Simulation summary

We ran HSEsol on orthorhombic URuB4 in Cmmm (uniaxial strain ε = +3% along [001]) and found that its calculated band gap is 0.00 eV. When KCaTa2O6 in Fm-3m is calculated with r2SCAN, the Poisson's ratio (Hill average) is 0.279, the longitudinal speed of sound in a polycrystal is 7.111 km/s, the transverse speed of sound in a polycrystal is 3.939 km/s and the elastic Debye temperature is 559.1 K. When orthorhombic Ti2NbPt in Ama2 is calculated with MACE-MPA-0 (machine-learned potential), the shear modulus (Hill average) is 70.42 GPa, the Young's modulus (Hill average) is 188.6 GPa, the Poisson's ratio (Hill average) is 0.339, the longitudinal speed of sound in a polycrystal is 5.468 km/s, the transverse speed of sound in a polycrystal is 2.700 km/s and the elastic Debye temperature is 354.5 K. We ran r2SCAN on antiperovskite tetracobalt nitride (biaxially strained by +2.25% in the (001) plane, cell otherwise fixed) and found that its net magnetic moment is 1.37 μB/atom. We ran HSE06 on monoclinic Cd3Zn3S2Se4 in Cm and found that its volume is 24.8 Å³/atom. We ran PBEsol on orthorhombic AuPd4NiSn2 in Amm2 and found that its density of states within about 0.2 eV of the Fermi level is 0.449 states/eV per atom. We ran SevenNet-0 (machine-learned potential) on Ca2Co3Zn in R-3m and found that its lowest optical phonon at the zone centre (negative if imaginary) is 32.59 cm⁻¹. We ran HSEsol on rhombohedral CoCu4Al2 in R-3m and found that its net magnetic moment is 0.24 μB/atom. We ran PET-OMat-S (machine-learned potential) on Ag2CdSnSTe3 in Cm (Cm order with 50% unlike pairs) and found that its bulk modulus is 38 GPa. When monoclinic HfS3 (hafnium trisulfide) in P2_1/m (uniaxial strain ε = -1.5% along [100]) is calculated with LDA, the volume is 18.7 Å³/atom. We ran HSE12 on In2O2Te in I4/mmm (on the lattice of Bi2O2Te) and found that its density of states within about 0.2 eV of the Fermi level is 0.189 states/eV per atom. We ran r2SCAN on orthorhombic Ta2Al3 in Cmcm (under 20 GPa) and found that its volume is 14.6 Å³/atom. We ran vdW-DF2 on CdLi5 in P-62m and found that its density of states within about 0.2 eV of the Fermi level is 0.420 states/eV per atom. When tetragonal CrPd3 in I4/mmm (-1.6% biaxial strain parallel to (001)) is calculated with SevenNet-l3i5 (machine-learned potential), the volume is 14.8 Å³/atom. When NaZnCoH6 in P312 is calculated with r2SCAN, the lowest optical phonon at the zone centre (negative if imaginary) is 125.5 cm⁻¹. When monoclinic TaSn2S2Se4 in C2/m (+0.75% shear, axes [010] and [100]) is calculated with TASK, the calculated band gap is 0.00 eV. We ran BEEF-vdW on triclinic Ba2MnN3 in P-1 and found that its calculated band gap is 0.00 eV. We ran HSE06 on tetragonal ordered Sr0.5Ca0.5F2 in P4/mmm (-2% biaxial strain parallel to (001)) and found that its strain normal to the (001) plane is 1.245 %. When trigonal Al3NiRh in P3m1 is calculated with HSE06, the density of states within about 0.2 eV of the Fermi level is 0.298 states/eV per atom, the shear modulus (Hill average) is 75.38 GPa, the Young's modulus (Hill average) is 193.6 GPa, the elastic constant C11 is 232.4 GPa, the elastic constant C12 is 104.7 GPa and the elastic constant C13 is 95.64 GPa. When cubic Rh3GaC in Pm-3m is calculated with r2SCAN, the bulk modulus is 239 GPa. We ran SevenNet-0 (machine-learned potential) on rhombohedral BaNiS2O8 in R-3 and found that its bulk modulus is 51 GPa. We ran LAK on KYIn2I6 in R3 (remark: doubtful: it includes the strain energy of another functional's geometry) and found that its formation energy is -1.39 eV/atom. When MgHg3S4 in R3m is calculated with r2SCAN, the calculated smallest direct gap is 0.348 eV. We ran LDA on orthorhombic NiMnSb2O8 in Cmmm and found that its largest spin moment on one atom is 2.599 μB.